{"formula": "a Si dangling bond (backed by two N and one O) with added S near the interface of SiO2 on Si3N4", "case": "0.7 Å into the amorphous Si3N4 from interface 2", "xc": "HSE06", "remark": "one site in one model; this method missed its lab check", "one third of the trace of the 33S hyperfine tensor A, atom with the most spin, charge state 0 [MHz]": 15.9}
{"formula": "monoclinic ZrO2", "sg": "P2_1/c", "case": "selenium at the oxygen position, charge -1, spin 1/2, on the O site with 3 Zr at a mean 2.09 Å, about C1 symmetry, nucleus: Zr with 7 O at 2.06 to 2.31 Å, 5.59 Å from the atom with the most spin", "xc": "r²SCAN on HSE06 geometries", "remark": "not checked against measurements", "⁹¹Zr quadrupole coupling constant C_Q [MHz]": -25.4}
{"formula": "hydroxylated β-Ga2O3(010) surface with 5.8 terminal and 5.8 bridging OH groups per nm²", "case": "N atom (in NH2; bonded to 2 H, and to Ga of the surface; accepting an H bond from O) of the adsorbed product of the step OH* + NH3 → NH2* + H2O, coverage 0.73 per nm²", "xc": "PBEsol ΔSCF on r²SCAN+rVV10 geometries", "remark": "its lab check passed, but had no case like this; the product may have lower forms", "binding energy E_b of the nitrogen 1s level with respect to the vacuum level of the surface without adsorbates (calibrated to one measured line) [eV]": 403.15}
{"formula": "S on Si's site with added H near the interface of HfO2/SiO2 on Si0.75Ge0.25(001) strained to Si", "case": "2.5 Å into the Si0.75Ge0.25 from interface 1, the upper (001) face of Si0.75Ge0.25 against SiO2", "xc": "HISS", "remark": "one site in one model; includes a wider rearrangement of the stack; the same calculation in HSE06 missed its lab check", "trap energy E_T − E_V for the 0/-1 transition, with respect to the Si0.75Ge0.25 valence band [eV]": 1.17}
{"formula": "Cu(dmap) adsorbed on Al-terminated θ-CuAl2(001) precovered with 10.9 O per nm²", "case": "1.83 nm² cell, dmap: 1-dimethylamino-2-propoxide", "xc": "RPBE//rev-vdW-DF2", "remark": "the same calculation in rev-vdW-DF2 missed its lab check on clean surfaces; the surface itself rearranges; the layer rearranges into a lower form than its reference", "formation energy with Cu(s), CH4(g), H2O(g), NH3(g) and H2(g) as reference species [eV]": 4.88}
{"formula": "3C-SiC", "case": "aluminum at the silicon position next to phosphorus at the silicon position, 3C polytype, charge 0, Cs symmetry", "xc": "HSE06 at r²SCAN's lattice", "mean P–C distance (defect P to 4 C neighbours) [angstrom]": 1.815}
{"formula": "reaction of the F⁻ anion with Si(OSiH3)(OH)2–OSiH3 (model compound for SiO2) that cleaves the Si–O linkage in water", "case": "2 further explicit waters, etchant at 1 mol/L, associative path", "xc": "PBE0-D3(BJ)/SMD//B3LYP-D4", "remark": "this method missed its lab check", "ΔG(separated reactants → reactant complex) at 25 °C [kJ/mol]": 2.1, "ΔG_TS1 relative to the sum of the isolated reactants (Si–F bond making, T = 25 °C) [kJ/mol]": 25.4, "G(adduct intermediate) − G(separated reactants) at 25 °C [kJ/mol]": 17.6, "Gibbs free energy of TS2 (Si–O bond cleavage) relative to the separated reactants at 25 °C [kJ/mol]": 52.5, "ΔG_PC relative to isolated reactants (T = 25 °C) [kJ/mol]": 17.5}
{"formula": "α-cristobalite SiO2(101) with 2.4 OSiMe3 and 2.4 OH per nm²", "case": "N atom (in a molecule with no bond to the surface; bonded to 2 C and Sn; one of 3 alike) of intact adsorbed Sn(NMe2)4, coverage 0.61 per nm²", "xc": "r²SCAN+rVV10", "remark": "one of several forms of this termination; at best metastable, as a reacted form is lower", "minimum bond distance r_min(N–C) [angstrom]": 1.44, "largest bonded N–C distance [angstrom]": 1.45, "interatomic distance between bonded N and Sn atoms [angstrom]": 2.04, "vertical distance above the highest heavy atom of the adsorbate-free surface [angstrom]": 2.2}
{"formula": "amorphous InGaZnO4 with 6.9 OH per nm²", "case": "band of the Ga-O stretch of OH bonded to Ga (the higher in wavenumber of 2 such; one mode per cell) at the reacting site before the step O-H* + WF6 → O-WF5* + HF, 1.2 nm² cell", "xc": "PBEsol", "remark": "not checked against measurements; one small patch, and a learned potential made the glass; rough, from few k-points", "total in-plane IR intensity per cell (both components added) [km/mol]": 82}
{"formula": "bare (110)-oriented RuO2 surface", "case": "ordered monolayer of the amine C4H11N (R-NH2 → RNH2*, R = butyl), 3.4 molecules per nm², 2 per cell", "xc": "BEEF-vdW on rev-vdW-DF2 geometries", "remark": "not checked against measurements; r2SCAN+rVV10's magnetism here may be an artefact; without spin, though the layer may be magnetic", "reaction energy per molecule relative to the uncoated surface and gas-phase molecules (negative = favorable) [eV]": -1.69}
{"formula": "OH-terminated m-HfO2(-111) (terminal OH: 2.3 nm⁻², bridging OH: 2.3 nm⁻²)", "case": "surface Hf atom (bonded to 6 O, and to O of the adsorbate; 1.8 Å below the adsorbate-free surface's top heavy atom) beside the adsorbed product of the step O-SiH2(NHtBu)* + H2O → O-SiH2(OH)* + tBuNH2 (earlier: SiH2(NHtBu)2 binds at O-H and loses NHtBu as tBuNH2), coverage 0.76 per nm²", "xc": "PBEsol ΔSCF on r²SCAN+rVV10 geometries", "remark": "its lab check passed, but had no case like this; the product may have lower forms; less sure for a transition metal in a compound", "Hf 4f7/2 core-level shift with respect to the substrate line [eV]": 0.15}
{"formula": "amorphous indium gallium zinc oxide with an atomic ratio of In:Ga:Zn = 3:1:1", "case": "O atom (bonded to 4 In; 3.84 Å from the defect) at an O vacancy with one H 2.2 Å away (charge -1; as H on metal; the missing O was bonded to 2 In and 1 Zn; the metals nearest to the vacant site are In at 1.6 Å, Zn at 1.7 Å, In at 2.4 Å, Ga at 3.3 Å and In at 3.5 Å)", "xc": "r²SCAN", "remark": "such values missed their lab check; a learned potential made the glass; it may ionize in a larger cell; metals trap two of the electrons, and in HSE06 such forms are almost never as stable as charge +1", "oxygen-17 quadrupolar coupling C_Q [MHz]": -1.95, "quadrupolar asymmetry parameter η_Q": 0.58}
{"formula": "chromium-doped zinc blende GaN, 4.17 at.% on the cation sublattice", "case": "stress-free, one quasi-random Ga46Cr2N48 cell", "xc": "r²SCAN", "remark": "not checked against measurements", "relative energy (wurtzite phase = 0) [meV per formula unit]": 14.8}
{"formula": "amorphous In-Ga-Zn oxide (In:Ga:Zn = 2:3:1)", "case": "Ga atom (bonded to 4 O; to 5 O without the defect; 2.68 Å from the defect) at interstitial H (charge +1; as a hydroxyl; nearest metals Ga at 2.4 Å, Ga at 2.7 Å, Ga at 2.7 Å, Ga at 3.4 Å and In at 3.5 Å)", "xc": "r²SCAN", "remark": "not checked against measurements; a learned potential made the glass; without the cell's charged background, about 0.2 eV higher per unit of positive charge; with the core hole its sign may differ", "Ga 1s BE shift (initial state only) vs. mean Ga BE of the defect-free film [eV]": 0.08, "Ga 1s BE shift (initial state only, same atom, defective minus pristine) [eV]": 0.33}
{"formula": "ScAl", "sg": "Pm-3m", "case": "Pd on Sc's site", "xc": "PBEsol on r²SCAN geometries", "remark": "not checked against measurements; may not be converged with the cell's size", "dissolution energy of Pd with elemental bulk Pd and Sc as reference states [eV]": -0.48}
{"formula": "P42/nmc tetragonal HfO2:C (1.56% of anion sites) with charge-compensating V_O (1.56% of O sites)", "case": "stress-free, Hf32CO62 cell", "xc": "r²SCAN+rVV10", "remark": "this method missed its lab check; the tetragonal cell is distorted, and is tetragonal only on average; the cell is held, and may deform if free; functionals disagree widely; the atoms moved further after the cell was relaxed, which leaves some stress", "direction-averaged clamped-strain static permittivity": 37.5, "minimum principal value of the static relative permittivity tensor at fixed strain": 19.4, "intermediate principal static κ at fixed strain": 37.9, "highest principal static k value at fixed strain": 55.2}